First-principles data

Formula  Case  Method  Remark  Induced OOP polarization at 1 MV/cm (dielectrically softer sense) [μC/cm2]  Energy density ∫E dP on charging to 1 MV/cm in the softer of the two out-of-plane directions [J/cm³]
rutile-phase TiO₂ containing 2 Al in place of Ti and 1 vacant O site per 16 formula units  lowest arrangement found, (110) film strained 50% of the way to the lattice of IrO2, space group Cm, the ideal rutile cell's axes a ≤ b, single domain at 0 K and fixed strain  r²SCAN+rVV10 with PBEsol's Born charges and ε∞  this method missed its lab check; the rutile cell can't hold a distortion that may lower it; for one orientation of the dopants; the cell is polar, so this may be a frozen ferroelectric's response; r2SCAN+rVV10 missed a lab check of how strain shifts anatase's soft mode; undoped rutile TiO2 comes out much too soft  6.37  3.19
rutile-phase TiO₂ containing 2 Al in place of Ti and 1 vacant O site per 8 formula units  lowest arrangement found, (100) film at 0% biaxial strain, space group Cm, the ideal rutile cell's axes, single domain at 0 K and fixed strain  DFT-PBEsol  the same calculation in r2SCAN+rVV10 missed its lab check; r2SCAN+rVV10 missed a lab check of how strain shifts anatase's soft mode; undoped rutile TiO2 comes out much too soft  2.53  1.27
rutile TiO₂ codoped with 1 Al_Ti and 1 Ta_Ti per 8 f.u.  most stable candidate in the search, +2% biaxially strained (001) layer with Cm symmetry, rutile prototype axes with b ≥ a, monodomain at 0 K with no strain relaxation  DFT (LDA)  the same calculation in r2SCAN+rVV10 missed its lab check; the cell is polar, so this may be a frozen ferroelectric's response; r2SCAN+rVV10 missed a lab check of how strain shifts anatase's soft mode; undoped rutile TiO2 comes out much too soft  8.75  4.35
Zr-alloyed SrTiO₃ perovskite with 1 Zr on the Ti sublattice per 4 formula units  single-domain (001) film strained to match SrRuO₃, space group P1, pseudocubic frame with a ≤ b, at 0 K and constant strain  DFT (LDA)  the same calculation in r2SCAN+rVV10 missed its lab check; functionals give different space groups; for one orientation of the dopants; the cell is polar, so this may be a frozen ferroelectric's response; r2SCAN+rVV10 missed a lab check of how strain shifts anatase's soft mode; omits the quantum motion that keeps real SrTiO3 non-polar  4.47  2.35
perovskite modification of CaTiO₃  (111) film clamped to the lattice of SrRuO3, space group Pc, pseudocubic axes a ≤ b ≤ c, single domain at 0 K and fixed strain  r²SCAN+rVV10 with PBEsol's Born charges and ε∞  this method missed its lab check; the field probably drives it into or near another form; the cell is polar, so this may be a frozen ferroelectric's response; r2SCAN+rVV10 missed a lab check of how strain shifts anatase's soft mode; r2SCAN+rVV10 overestimates undoped CaTiO3's permittivity  27.71  16.75
rutile-phase TiO₂ containing 2 Sc in place of Ti and 1 vacant O site per 8 formula units  lowest arrangement found, (110) film clamped to the lattice of IrO2, space group Imm2, the ideal rutile cell's axes a ≤ b, single domain at 0 K and fixed strain  r²SCAN+rVV10 with PBEsol's Born charges and ε∞  this method missed its lab check; for one orientation of the dopants; r2SCAN+rVV10 missed a lab check of how strain shifts anatase's soft mode; undoped rutile TiO2 comes out much too soft  1.60  0.80
rutile TiO2 with 1 Al for Ti and 1 F for O in 8 formula units  lowest arrangement found, (110) film at 0% biaxial strain, space group Cm, the ideal rutile cell's axes a ≤ b, single domain at 0 K and fixed strain  DFT-PBEsol  the same calculation in r2SCAN+rVV10 missed its lab check; the field probably drives it into or near another form; the cell is polar, so this may be a frozen ferroelectric's response; r2SCAN+rVV10 missed a lab check of how strain shifts anatase's soft mode; undoped rutile TiO2 comes out much too soft  19.51  9.58
Ca-alloyed SrTiO₃ perovskite with 4 Ca on the Sr sublattice per 8 formula units  one quasi-random cell, (001) film clamped to the lattice of LaNiO3, space group Pm, pseudocubic axes a ≤ b, single domain at 0 K and fixed strain  DFT-PBEsol  the same calculation in r2SCAN+rVV10 missed its lab check; the perovskite cell's tilts and polarity may come from its cation order; for one orientation of the dopants; the cell is polar, so this may be a frozen ferroelectric's response; r2SCAN+rVV10 missed a lab check of how strain shifts anatase's soft mode; omits the quantum motion that keeps real SrTiO3 non-polar  4.37  2.28
TiO₂ in its rutile form  (101) film at +0.5% biaxial strain, space group P1, the ideal rutile cell's axes, single domain at 0 K and fixed strain  r²SCAN+rVV10 with PBEsol's Born charges and ε∞  this method missed its lab check; its symmetry isn't settled; r2SCAN+rVV10 missed a lab check of how strain shifts anatase's soft mode; undoped rutile TiO2 comes out much too soft  25.72  10.56
perovskite SrTiO3 with 1 Hf for Ti in 4 formula units  (110) film clamped to the lattice of SrRuO3, space group P1, pseudocubic axes a ≤ b, single domain at 0 K and fixed strain  DFT (LDA)  the same calculation in r2SCAN+rVV10 missed its lab check; for one orientation of the dopants; seems to include a switch that may be irreversible; the cell is polar, so this may be a frozen ferroelectric's response; r2SCAN+rVV10 missed a lab check of how strain shifts anatase's soft mode; omits the quantum motion that keeps real SrTiO3 non-polar  17.48  3.96
rutile cell of 8 TiO₂ formula units with 1 Ti replaced with Al and 1 H inserted interstitially  (110) film with in-plane lattice fixed to RuO₂, most favorable arrangement found, P1 symmetry, a ≤ b in the ideal rutile frame, one domain, fixed-cell response at 0 K  DFT-PBEsol  the same calculation in r2SCAN+rVV10 missed its lab check; seems to include a switch that may be irreversible; the cell is polar, so this may be a frozen ferroelectric's response; r2SCAN+rVV10 missed a lab check of how strain shifts anatase's soft mode; undoped rutile TiO2 comes out much too soft  17.54  7.75
rutile-phase TiO₂ containing 2 Y in place of Ti and 1 vacant O site per 8 formula units  (101) film with in-plane lattice fixed to RuO₂, most favorable arrangement found, P1 symmetry, in the ideal rutile frame, one domain, fixed-cell response at 0 K  r²SCAN+rVV10 with PBEsol's Born charges and ε∞  this method missed its lab check; the rutile cell is partly reconstructed; the cell is polar, so this may be a frozen ferroelectric's response; r2SCAN+rVV10 missed a lab check of how strain shifts anatase's soft mode; undoped rutile TiO2 comes out much too soft  3.97  1.98